Within DFT (PBEsol), Ag is found to have a density of states N(E) averaged over approximately E<sub>F</sub> ± 0.2 eV of 0.276 states/eV per atom and a Fermi-surface average of v<sub>F</sub> of 13.86 10⁵ m/s.